BaSr2Ti3O9 (P-3m1), Ru(Ti) center (site 2 of 2), 1 out of 6 | GGA-PBEsol (remark: doubtful) | net spin moment of the cell 0.500 μB | largest spin moment on one atom 0.248 μB
Hg2Zn4Se5Te (P3m1), Tl(Hg) center (next to 4 Se), dopant: Tl, 25% | r²SCAN (remark: doubtful: the moment doesn't fit the electron count, so bands are partly filled on this k-mesh) | net spin moment of the cell 0.838 μB | largest spin moment on one atom 0.201 μB